Calculated properties

compound	functional	remark	result
amorphous As50Ga5Se23.4S21.6	a learned potential	-	mass density ρ<sub>m</sub> 3.991 g/cm3; atomic density (N) 36.225 atoms/nm³; ⟨r⟩ 2.626
amorphous germanium-antimony-sulfur (49 at.% Ge, 15 at.% Sb and 36 at.% S)	r²SCAN+rVV10	a learned potential made the glass	material density 4.381 g/cm3; E 42.793 GPa; ⟨CN⟩ 3.127; average bond distance 2.465 Å; energy of formation -0.060 eV per atom
amorphous Si<sub>20.6</sub>Li<sub>13.2</sub>Al<sub>7.4</sub>O<sub>58.8</sub>	r²SCAN+rVV10	a learned potential made the glass	material density 2.453 g/cm3; E 75.009 GPa; average cation coordination 4.020; average bond distance 1.783 Å; energy of formation -2.915 eV per atom
amorphous germanium-silicon-tellurium-selenium (28 at.% Ge, 17 at.% Si, 29 at.% Te and 26 at.% Se)	r²SCAN+rVV10	a learned potential made the glass	material density 4.53 g/cm3
amorphous Si<sub>29.6</sub>La<sub>4.4</sub>O<sub>65.9</sub>	a learned potential	-	mass density ρ<sub>m</sub> 2.733 g/cm3; atomic density (N) 65.701 atoms/nm³; mean coordination of the cations 4.304
amorphous iron-chromium-zirconium-phosphorus (53 at.% Fe, 18 at.% Cr, 9 at.% Zr and 20 at.% P)	DFT-r2SCAN	a learned potential made the glass	material density 6.727 g/cm3; energy of formation -0.170 eV per atom
amorphous germanium-antimony-tellurium-selenium (22 at.% Ge, 5 at.% Sb, 49 at.% Te and 24 at.% Se)	r²SCAN+rVV10	a learned potential made the glass	material density 5.11 g/cm3
amorphous Al<sub>29.1</sub>Ba<sub>13.7</sub>O<sub>57.3</sub>	r²SCAN+rVV10	a learned potential made the glass	material density 3.95 g/cm3
amorphous Hf<sub>26.9</sub>La<sub>6.3</sub>Ba<sub>1.7</sub>O<sub>65</sub>	r²SCAN+rVV10	a learned potential made the glass	material density 8.46 g/cm3
amorphous Co64Ta20Hf16	DFT-r2SCAN	a learned potential made the glass	material density 12.4 g/cm3
amorphous Co65B29Nb6	DFT-r2SCAN	a learned potential made the glass	material density 8.15 g/cm3
amorphous Ti48Al40Hf12 oxide	r²SCAN+rVV10	a learned potential made the glass	material density 4.41 g/cm3